{"compound": "LaRhGe", "space_group": "I41md", "system": "(110) surface, 7.6 Å film", "method": "HISS+SOC", "remark": "doubtful: it includes the strain energy of another functional's geometry", "surface energy [J/m2]": 1.18}
{"compound": "Rb2TeBr4I2", "space_group": "I4/m", "system": "(101) surface, 12.7 Å film", "method": "BEEF-vdW", "remark": "doubtful: it includes the strain energy of another functional's geometry", "surface energy [J/m2]": 0.11}
{"compound": "(110)-oriented antifluorite lithia surface", "system": "4.9 Å thick film", "method": "vdW-DF3-opt1", "remark": "doubtful: it includes the strain energy of another functional's geometry", "surface energy [J/m2]": 1.17}
{"compound": "(110)-oriented Ag1 Ni1 Ti1 surface", "space_group": "I4mm, #107", "system": "13.4 Å thick film", "method": "hybrid DFT (HSE06)", "remark": "doubtful: it includes the strain energy of another functional's geometry", "surface energy [J/m2]": 1.71}
{"compound": "(110)-oriented Ga2 Pd1 Ru1 surface", "space_group": "Fm-3m, #225", "system": "8.5 Å thick film", "method": "DFT-PBEsol", "surface energy [J/m2]": 1.38}
{"compound": "(010)-oriented Ge1 Si2 Ti2 V1 surface", "space_group": "Cmmm, #65", "system": "6.4 Å thick film", "method": "PET-OMat-S (machine-learned potential)", "surface energy [J/m2]": 0.97}
{"compound": "La4Au2Ag3", "space_group": "P-3m1", "system": "(11-20) surface, 10.2 Å film", "method": "r2SCAN+SOC", "remark": "doubtful: it includes the strain energy of another functional's geometry", "surface energy [J/m2]": 0.87}
{"compound": "NbPd4", "space_group": "I4/m", "system": "(100) surface, 9.4 Å film", "method": "r2SCAN+rVV10", "surface energy [J/m2]": 2.46}
{"compound": "(100)-oriented Ge1 La1 O1 Rh1 surface", "space_group": "P4/nmm, #129", "system": "4.1 Å thick film", "method": "hybrid DFT (HSE06)", "remark": "doubtful: it includes the strain energy of another functional's geometry", "surface energy [J/m2]": 1.10}
{"compound": "(001)-oriented Co1 Ni4 surface", "space_group": "I4/m, #87", "system": "5.2 Å thick film", "method": "DFT-PBEsol", "surface energy [J/m2]": 2.75}
{"compound": "LiCdBO3", "space_group": "P-1", "system": "(001) surface, 16.5 Å film", "method": "rVV10", "remark": "doubtful: it includes the strain energy of another functional's geometry", "surface energy [J/m2]": 0.50}
{"compound": "(101)-oriented Ga1 Hf2 Ni2 surface", "space_group": "P4/mbm, #127", "system": "11.8 Å thick film", "method": "SevenNet-0 (machine-learned potential)", "surface energy [J/m2]": 1.83}
{"compound": "(110)-oriented Co3 Ga4 Mn1 surface", "space_group": "P4/mmm, #123", "system": "7.9 Å thick film", "method": "DFT-PBEsol", "surface energy [J/m2]": 1.79}
{"compound": "(001)-oriented C1 N2 Nb1 Zr2 surface", "space_group": "I4/mmm, #139", "system": "13.7 Å thick film", "method": "hybrid DFT (HSE06)", "remark": "doubtful: it includes the strain energy of another functional's geometry", "surface energy [J/m2]": 1.09}
{"compound": "PtCu3", "space_group": "P63/mmc", "system": "(0001) surface, 6.3 Å film", "method": "r2SCAN+SOC", "surface energy [J/m2]": 1.60}
{"compound": "(110)-oriented Hf2 Mo1 Pt1 Si2 surface", "space_group": "Pmn2_1, #31", "system": "9.7 Å thick film", "method": "PET-MAD-S 1.6 (machine-learned potential)", "surface energy [J/m2]": 2.48}
{"compound": "(001)-oriented Rh1 Si2 Ti2 surface", "space_group": "C2/m, #12", "system": "7.9 Å thick film", "method": "DFT-PBEsol", "surface energy [J/m2]": 2.38}
{"compound": "Nb2RuAl3", "space_group": "P63/mmc", "system": "(10-10) surface, 4.5 Å film", "method": "r2SCAN+SOC", "remark": "doubtful: it includes the strain energy of another functional's geometry", "surface energy [J/m2]": 1.97}
{"compound": "(001)-oriented Al1 Pd2 surface", "space_group": "Pnma, #62", "system": "3.9 Å thick film", "method": "MEAM (force field)", "surface energy [J/m2]": 1.61}
{"compound": "(100)-oriented Li2 N5 Ta3 surface", "space_group": "C2/m, #12", "system": "9.7 Å thick film", "method": "hybrid DFT (HSE06)", "remark": "doubtful: it includes the strain energy of another functional's geometry", "surface energy [J/m2]": 1.67}
{"compound": "Cr8Ru5", "space_group": "R-3m", "system": "(10-11) surface, 7.9 Å film", "method": "SevenNet-l3i5 (machine-learned potential)", "surface energy [J/m2]": 2.36}
{"compound": "(010)-oriented Mg2 Ni1 Rh1 Sb2 surface", "space_group": "Ibam, #72", "system": "6.2 Å thick film", "method": "DFT-PBEsol", "surface energy [J/m2]": 0.70}
{"compound": "SbTeSe", "space_group": "C2/m", "system": "(100) surface, 6.3 Å film", "method": "DFT-PBEsol", "surface energy [J/m2]": 0.17}
{"compound": "(101)-oriented Co2 Ti3 W1 surface", "space_group": "P4/mmm, #123", "system": "11.5 Å thick film", "method": "EAM (force field)", "surface energy [J/m2]": 1.98}